Simulation summary

1. (311)-oriented BeRh2Ti surface in Fm-3m, no. 225: r²SCAN vacuum work function 4.10 eV
2. Pd3NdS4 in Pm-3n, no. 223: r²SCAN (remark: 4f moments left out) magnetic moment per atom 0.00 μB per atom
3. (010)-oriented Cd2MgSe3 surface in Imm2, no. 44: the study of adsorption in HSE06+D4 (starting from r2SCAN+rVV10's structures) (remark: at this coverage) H* adsorption energy ΔE_ads (hybrid DFT, HSE06+D4) 1.60 eV
4. SnMg15Te8S8 in C2, no. 5: DD-RSH-CAM with spin-orbit coupling calculated electronic band gap 2.66 eV
5. cesium cadmium bromide in Pnma, no. 62: r2SCAN+rVV10 theoretical density 4.86 g/cm3, energy relative to competing phases 12 meV atom⁻¹, E_coh 2.80 eV per atom; vs lab value: CsCdBr3 (hexagonal, P63/mmc): density 4.77 g/cm³
6. Lu3HgN in Pm-3m, (100) surface: r²SCAN surface energy σ 1.37 J/m^2
7. Ta3Ni7 in P-1, (01-1) surface, no spin: r²SCAN surface energy σ 2.56 J/m^2
8. (20-1)-oriented Sn8Zn7CuAg16Te8S24 surface in Cm, no. 8: r2SCAN+rVV10 surface energy σ 0.53 J/m^2
9. pilsenite (Bi4Te3), (10-14) surface plane: RPBE CO adsorption energy (RPBE) 0.00 eV
10. InAsO3 in R3m, no. 160: HSE06 calculated E_g^dir 4.95 eV, theoretical density 5.06 g/cm3, energy relative to competing phases 33 meV atom⁻¹
11. Na2AgGdBr6 in P21/c: r2SCAN+rVV10 theoretical density 4.64 g/cm3, energy relative to competing phases 25 meV atom⁻¹, E_coh 3.48 eV per atom
12. Ti5N2 in C2/c, no. 15: r2SCAN+rVV10 mean atomic volume 13.0 Å^3/atom
13. (102)-oriented GaZn2LiS4 surface in I-42m, no. 121: r²SCAN (remark: on (102), next to S and Zn) ΔE‡_diss from H2(g) (r²SCAN) 0.6 eV, r²SCAN barrier height ΔE‡ for dissociating adsorbed H2 0.70 eV, energy of the H2 dissociation transition state with the r2SCAN functional 0.60 eV, r2SCAN dissociative adsorption energy of H2 (adjacent fragments) 0.41 eV
14. Ti2CrO5 in P-1, no. 2: r2SCAN+U free energy of adsorption ΔG_ads of OH -0.52 eV, oxygen evolution overpotential η 1.25 V, reaction free energy of the OH* → O* step 1.58 eV, absolute deviation of the OH* → O* reaction free energy from 1.6 eV 0.02 eV
15. (100)-oriented orthorhombic lead(II) oxide surface: band alignment in G0W0 (on r2SCAN's bands) E_vac − E_VBM at the G0W0 level 5.84 eV, E_vac − E_CBM (G_0W_0) 2.75 eV, G0W0 hole injection barrier from silicon at the most stable surface -0.09 eV, minimum band offset relative to Si (G0W0) -0.09 eV, G0W0 electron injection barrier from Si at the most stable facet 1.86 eV
16. TcSn8Pt7S8 in P1, no. 1: HSE06 calculated electronic band gap 0.65 eV